{"formula": "Al4CO4", "sg": "Cmc2_1", "case": "+0.5% biaxial strain in the (001) plane", "xc": "MS-PBEl", "strain energy [meV atom⁻¹]": 0.420, "average of the two in-plane principal stresses (tension taken as positive) [GPa]": 1.236}